Calculated properties

Within transition-state theory with Eckart tunneling on r2SCAN-D4//ωB97X-D3(BJ), the gas-phase reaction CoCp(CO) + Si(OOH)(OSiH3)3 → CoH(OOSi(OSiH3)3)Cp(CO) (second reactant: a molecular model of a hydroperoxide; surface modeled: silica) (remark: not checked against measurements; needs a change of spin, so may be far slower) is found to have a log10 of the singlet-channel high-pressure limiting rate coefficient in cm³ molecule⁻¹ s⁻¹ at 100 °C of -19.0, a log10 of the singlet-channel high-pressure limiting rate coefficient in cm³ molecule⁻¹ s⁻¹ at 200 °C of -18.8, a log10 of the singlet-channel high-pressure limiting rate coefficient in cm³ molecule⁻¹ s⁻¹ at 300 °C of -18.6 and a log10 of the singlet-channel high-pressure limiting rate coefficient in cm³ molecule⁻¹ s⁻¹ at 400 °C of -18.5. the gas-phase protolysis Ru(OH)2F3 + H2O → Ru(OH)3F2 + HF was studied in transition-state theory with Eckart tunneling on PW6B95-D3(BJ)//ωB97X-D3(BJ) (remark: the same calculation in ωB97M-V missed its lab check on rates), where its log10 rate constant (cm3 molecule-1 s-1, 100 °C, high-P limit) equals -15.2, its log10 rate constant (cm3 molecule-1 s-1, 200 °C, high-P limit) equals -14.9, its log10 rate constant (cm3 molecule-1 s-1, 300 °C, high-P limit) equals -14.6 and its log10 rate constant (cm3 molecule-1 s-1, 400 °C, high-P limit) equals -14.4. Within transition-state theory with Eckart tunneling on ωB97M-V//ωB97X-D3(BJ), the vapor-phase conversion of SiHCl2CH2CH3 and Zn(C2H5)2 into SiHCl(CH2CH3)2 and Zn(C2H5)Cl by exchange of ligands (remark: not checked against measurements) is found to have a log10 rate constant (cm3 molecule-1 s-1, 100 °C, high-P limit) of -28.6, a log10 rate constant (cm3 molecule-1 s-1, 200 °C, high-P limit) of -26.0, a log10 rate constant (cm3 molecule-1 s-1, 300 °C, high-P limit) of -24.2 and a log10 rate constant (cm3 molecule-1 s-1, 400 °C, high-P limit) of -22.9. the gas-phase silylation MoO2F2 + Si2Cl6 → MoO2(SiCl3)F + SiCl3F was studied in transition-state theory with Eckart tunneling on PBE0-D3(BJ)//ωB97X-D3(BJ) (remark: not checked against measurements), where its log10 rate constant (cm3 molecule-1 s-1, 100 °C, high-P limit) equals -42.7, its log10 rate constant (cm3 molecule-1 s-1, 200 °C, high-P limit) equals -37.0, its log10 rate constant (cm3 molecule-1 s-1, 300 °C, high-P limit) equals -33.2 and its log10 rate constant (cm3 molecule-1 s-1, 400 °C, high-P limit) equals -30.5. the gas-phase reaction between SiCl(CH3)3 and GeH2 yielding the insertion product CH3Si(CH3)2GeH2Cl was studied in transition-state theory with Eckart tunneling on PBE0-D3(BJ)//ωB97X-D3(BJ) (remark: the same calculation in ωB97M-V missed its lab check on rates; may be far slower at low pressure), where its log10 rate constant (cm3 molecule-1 s-1, 100 °C, high-P limit) equals -15.0, its log10 rate constant (cm3 molecule-1 s-1, 200 °C, high-P limit) equals -14.9, its log10 rate constant (cm3 molecule-1 s-1, 300 °C, high-P limit) equals -14.7 and its log10 rate constant (cm3 molecule-1 s-1, 400 °C, high-P limit) equals -14.6. Within transition-state theory with Eckart tunneling on ωB97M-V//ωB97X-D3(BJ), Ta(CH3)Cl2I2 + HI → TaCl2I3 + CH4 (gas-phase protonolysis) (remark: this method missed its lab check on rates) is found to have a log10 rate constant (cm3 molecule-1 s-1, 100 °C, high-P limit) of -20.7, a log10 rate constant (cm3 molecule-1 s-1, 200 °C, high-P limit) of -19.4, a log10 rate constant (cm3 molecule-1 s-1, 300 °C, high-P limit) of -18.5 and a log10 rate constant (cm3 molecule-1 s-1, 400 °C, high-P limit) of -17.9. Within transition-state theory with Eckart tunneling on PBE0-D3(BJ)//ωB97X-D3(BJ), the protonolysis channel of the gas-phase ZrCl4 + (CH3)2NNH2 reaction leading to Zr(CH3N(CH3)NH)Cl3 + HCl (remark: the same calculation in ωB97M-V missed its lab check on rates) is found to have a log10 rate constant (cm3 molecule-1 s-1, 100 °C, high-P limit) of -16.1, a log10 rate constant (cm3 molecule-1 s-1, 200 °C, high-P limit) of -15.8, a log10 rate constant (cm3 molecule-1 s-1, 300 °C, high-P limit) of -15.6 and a log10 rate constant (cm3 molecule-1 s-1, 400 °C, high-P limit) of -15.4. Within transition-state theory with Eckart tunneling on PW6B95-D3(BJ)//ωB97X-D3(BJ), the gas-phase ligand exchange Pt(CH3)2(cod) + SiCl4 → Pt(CH3)(cod)Cl + SiCl3CH3 (cod: 1,5-cyclooctadiene) (remark: not checked against measurements; part of the path wasn't followed, so the barrier may be higher) is found to have a log10 rate constant (cm3 molecule-1 s-1, 100 °C, high-P limit) of -32.1, a log10 rate constant (cm3 molecule-1 s-1, 200 °C, high-P limit) of -28.6, a log10 rate constant (cm3 molecule-1 s-1, 300 °C, high-P limit) of -26.4 and a log10 rate constant (cm3 molecule-1 s-1, 400 °C, high-P limit) of -24.8. Within transition-state theory with Eckart tunneling on CCSD(T)//ωB97X-D3(BJ), the vapor-phase conversion of SnH3(CH3) and BH3 into SnH4 and BH2CH3 by exchange of ligands (remark: not checked against measurements; its basis overbinds saddles with such heavy atoms, so the barrier is probably too low) is found to have a log10 rate constant (cm3 molecule-1 s-1, 100 °C, high-P limit) of -19.2, a log10 rate constant (cm3 molecule-1 s-1, 200 °C, high-P limit) of -17.9, a log10 rate constant (cm3 molecule-1 s-1, 300 °C, high-P limit) of -17.0 and a log10 rate constant (cm3 molecule-1 s-1, 400 °C, high-P limit) of -16.4. Within transition-state theory with Eckart tunneling on ωB97M-V//ωB97X-D3(BJ), the gas-phase protolysis RuO(NH2)F3 + NH3 → RuO(NH2)2F2 + HF (remark: this method missed its lab check on rates; overstated, as the saddle lies below the reactants) is found to have a log10 rate constant (cm3 molecule-1 s-1, 100 °C, high-P limit) of -11.8, a log10 rate constant (cm3 molecule-1 s-1, 200 °C, high-P limit) of -12.3, a log10 rate constant (cm3 molecule-1 s-1, 300 °C, high-P limit) of -12.6 and a log10 rate constant (cm3 molecule-1 s-1, 400 °C, high-P limit) of -12.7. the formation of RhH(Me-amd)Br(CO)2 from Rh(Me-amd)(CO)2 and HBr by gas-phase oxidative addition (Me-amd: N,N'-dimethylacetamidinate) was studied in transition-state theory with Eckart tunneling on PW6B95-D3(BJ)//ωB97X-D3(BJ) (remark: the same calculation in ωB97M-V missed its lab check on rates; may be far slower at low pressure), where its log10 rate constant (cm3 molecule-1 s-1, 100 °C, high-P limit) equals -19.6, its log10 rate constant (cm3 molecule-1 s-1, 200 °C, high-P limit) equals -18.3, its log10 rate constant (cm3 molecule-1 s-1, 300 °C, high-P limit) equals -17.5 and its log10 rate constant (cm3 molecule-1 s-1, 400 °C, high-P limit) equals -16.9. Within transition-state theory with Eckart tunneling on PW6B95-D3(BJ)//ωB97X-D3(BJ), the gas-phase protolysis Pt(MeCp)(CH3)F2 + HF → Pt(MeCp)F3 + CH4 (remark: the same calculation in ωB97M-V missed its lab check on rates) is found to have a log10 rate constant (cm3 molecule-1 s-1, 100 °C, high-P limit) of -35.5, a log10 rate constant (cm3 molecule-1 s-1, 200 °C, high-P limit) of -30.8, a log10 rate constant (cm3 molecule-1 s-1, 300 °C, high-P limit) of -27.7 and a log10 rate constant (cm3 molecule-1 s-1, 400 °C, high-P limit) of -25.4. Within transition-state theory with Eckart tunneling on r2SCAN-D4//ωB97X-D3(BJ), the gas-phase silylation Mo(CH2CHCH2)Cp(CO)2 + SiH2Cl2 → Mo(SiHCl2)Cp(CO)2 + CH3CHCH2 (remark: not checked against measurements; part of the path wasn't followed, so the barrier may be higher) is found to have a log10 rate constant (cm3 molecule-1 s-1, 100 °C, high-P limit) of -27.3, a log10 rate constant (cm3 molecule-1 s-1, 200 °C, high-P limit) of -24.6, a log10 rate constant (cm3 molecule-1 s-1, 300 °C, high-P limit) of -22.9 and a log10 rate constant (cm3 molecule-1 s-1, 400 °C, high-P limit) of -21.6. Within transition-state theory with Eckart tunneling on PBE0-D3(BJ)//ωB97X-D3(BJ), Ta(CH3)2Cl2I + HI → Ta(CH3)Cl2I2 + CH4 (gas-phase protonolysis) (remark: the same calculation in ωB97M-V missed its lab check on rates) is found to have a log10 rate constant (cm3 molecule-1 s-1, 100 °C, high-P limit) of -18.3, a log10 rate constant (cm3 molecule-1 s-1, 200 °C, high-P limit) of -17.4, a log10 rate constant (cm3 molecule-1 s-1, 300 °C, high-P limit) of -16.8 and a log10 rate constant (cm3 molecule-1 s-1, 400 °C, high-P limit) of -16.4. gas-phase oxidative addition of CH3CH2I at Ir(hfac)(CO)2 to form Ir(C2H5)(hfac)I(CO)2 (hfac: hexafluoroacetylacetonate) was studied in transition-state theory with Eckart tunneling on r2SCAN-D4//ωB97X-D3(BJ) (remark: the same calculation in ωB97M-V missed its lab check on rates; may be far slower at low pressure; backside and radical paths weren't searched), where its log10 rate constant (cm3 molecule-1 s-1, 100 °C, high-P limit) equals -33.4, its log10 rate constant (cm3 molecule-1 s-1, 200 °C, high-P limit) equals -29.6, its log10 rate constant (cm3 molecule-1 s-1, 300 °C, high-P limit) equals -27.1 and its log10 rate constant (cm3 molecule-1 s-1, 400 °C, high-P limit) equals -25.3. Si(CH3)2(NH2)2 + NH3 → Si(CH3)(NH2)3 + CH4 (gas-phase protonolysis) was studied in transition-state theory with Eckart tunneling on PW6B95-D3(BJ)//ωB97X-D3(BJ) (remark: the same calculation in ωB97M-V missed its lab check on rates), where its log10 rate constant (cm3 molecule-1 s-1, 100 °C, high-P limit) equals -38.9, its log10 rate constant (cm3 molecule-1 s-1, 200 °C, high-P limit) equals -33.8, its log10 rate constant (cm3 molecule-1 s-1, 300 °C, high-P limit) equals -30.4 and its log10 rate constant (cm3 molecule-1 s-1, 400 °C, high-P limit) equals -27.9. the gas-phase abstraction Sc(Me-amd)3 + CH3 → Sc(CH3NC(CH2)NCH3)(Me-amd)2 + CH4 (Me-amd: N,N'-dimethylacetamidinate) was studied in transition-state theory with Eckart tunneling on PBE0-D3(BJ)//ωB97X-D3(BJ) (remark: not checked against measurements), where its log10 rate constant (cm3 molecule-1 s-1, 100 °C, high-P limit) equals -16.3, its log10 rate constant (cm3 molecule-1 s-1, 200 °C, high-P limit) equals -15.8, its log10 rate constant (cm3 molecule-1 s-1, 300 °C, high-P limit) equals -15.4 and its log10 rate constant (cm3 molecule-1 s-1, 400 °C, high-P limit) equals -15.1. Within transition-state theory with Eckart tunneling on PBE0-D3(BJ)//ωB97X-D3(BJ), the gas-phase reaction between SiH2I2 and SiF2 yielding the insertion product SiHF2SiHI2 (remark: the same calculation in ωB97M-V missed its lab check on rates; may be far slower at low pressure) is found to have a log10 rate constant (cm3 molecule-1 s-1, 100 °C, high-P limit) of -25.9, a log10 rate constant (cm3 molecule-1 s-1, 200 °C, high-P limit) of -23.5, a log10 rate constant (cm3 molecule-1 s-1, 300 °C, high-P limit) of -21.9 and a log10 rate constant (cm3 molecule-1 s-1, 400 °C, high-P limit) of -20.8. Within transition-state theory with Eckart tunneling on r2SCAN-D4//ωB97X-D3(BJ), the abstraction AlH(CH3)2(g) + CF3(g) → AlH(CH2)(CH3)(g) + CHF3(g) is found to have a log10 rate constant (cm3 molecule-1 s-1, 100 °C, high-P limit) of -16.3, a log10 rate constant (cm3 molecule-1 s-1, 200 °C, high-P limit) of -15.9, a log10 rate constant (cm3 molecule-1 s-1, 300 °C, high-P limit) of -15.6 and a log10 rate constant (cm3 molecule-1 s-1, 400 °C, high-P limit) of -15.4. the gas-phase ligand exchange MoO2(acac)2 + SiH2I2 → MoO2(acac)I + SiH2IOC(CH3)(CHC(CH3)(O)) (acac: acetylacetonate) was studied in transition-state theory with Eckart tunneling on PW6B95-D3(BJ)//ωB97X-D3(BJ) (remark: not checked against measurements; a far lower saddle may exist), where its log10 rate constant (cm3 molecule-1 s-1, 100 °C, high-P limit) equals -20.2, its log10 rate constant (cm3 molecule-1 s-1, 200 °C, high-P limit) equals -19.5, its log10 rate constant (cm3 molecule-1 s-1, 300 °C, high-P limit) equals -19.0 and its log10 rate constant (cm3 molecule-1 s-1, 400 °C, high-P limit) equals -18.6. Within transition-state theory with Eckart tunneling on PW6B95-D3(BJ)//ωB97X-D3(BJ), the gas-phase abstraction Pt(CH3)2(cod) + Br → Pt(cyclo[CH2CH2CHCHCH2CHCHCH])(CH3)2 + HBr (cod: 1,5-cyclooctadiene) (remark: not checked against measurements) is found to have a log10 rate constant (cm3 molecule-1 s-1, 100 °C, high-P limit) of -10.4, a log10 rate constant (cm3 molecule-1 s-1, 200 °C, high-P limit) of -10.7, a log10 rate constant (cm3 molecule-1 s-1, 300 °C, high-P limit) of -10.8 and a log10 rate constant (cm3 molecule-1 s-1, 400 °C, high-P limit) of -10.9. Within transition-state theory with Eckart tunneling on PW6B95-D3(BJ)//ωB97X-D3(BJ), the reaction Mo(CH2CHCH2)4(g) + Si2H6(g) → Mo(CH2CHCH2)3(SiH3)(g) + SiH3CH2CHCH2(g) (remark: not checked against measurements; part of the path wasn't followed, so the barrier may be higher) is found to have a log10 rate constant (cm3 molecule-1 s-1, 100 °C, high-P limit) of -38.8, a log10 rate constant (cm3 molecule-1 s-1, 200 °C, high-P limit) of -33.7, a log10 rate constant (cm3 molecule-1 s-1, 300 °C, high-P limit) of -30.4 and a log10 rate constant (cm3 molecule-1 s-1, 400 °C, high-P limit) of -28.1. Within transition-state theory with Eckart tunneling on ωB97M-V//ωB97X-D3(BJ), the ligand exchange Ti(N(CH3)2)4 + SiH(CH3)3 → TiH(N(CH3)2)3 + Si(CH3)3(N(CH3)2) in the gas phase (remark: not checked against measurements; a lower saddle may exist) is found to have a log10 rate constant (cm3 molecule-1 s-1, 100 °C, high-P limit) of -27.2, a log10 rate constant (cm3 molecule-1 s-1, 200 °C, high-P limit) of -25.0, a log10 rate constant (cm3 molecule-1 s-1, 300 °C, high-P limit) of -23.5 and a log10 rate constant (cm3 molecule-1 s-1, 400 °C, high-P limit) of -22.5. the gas-phase protonolysis Hf(N(CH3)2)4 + H2O2 → Hf(N(CH3)2)3(OOH) + HN(CH3)2 was studied in transition-state theory with Eckart tunneling on PBE0-D3(BJ)//ωB97X-D3(BJ) (remark: the same calculation in ωB97M-V missed its lab check on rates; part of the path wasn't followed, so the barrier may be higher; overstated, as the saddle lies below the reactants), where its log10 rate constant (cm3 molecule-1 s-1, 100 °C, high-P limit) equals -9.4, its log10 rate constant (cm3 molecule-1 s-1, 200 °C, high-P limit) equals -9.8, its log10 rate constant (cm3 molecule-1 s-1, 300 °C, high-P limit) equals -10.5 and its log10 rate constant (cm3 molecule-1 s-1, 400 °C, high-P limit) equals -11.1.